Computed values

compound & space group & theory & result \\
\hline
TiSSe & P3m1 & PBE+D3(BJ) & density 4.541 g/cm³; nearest-neighbor distance averaged over all atoms 2.449 Å; a 3.417 Å; length of lattice vector c 5.745 Å; average distance from the Ti site to its 6 nearest neighbors 2.476 Å \\
Ga$_{2}$NP & P3m1 & MACE-MPA-0 (machine-learned potential) & V/N 16 Å³/atom \\